Computed values

| formula | space group | system | functional | result |
|---|---|---|---|---|
| Rh3In(100) | I4/mmm | 3.9-Å-thick slab | HSE06 hybrid DFT | work function 4.61 eV |
| CaNiCN | P4/nmm | - | PBEsol+DMFT | theoretical E_gap 0.00 eV |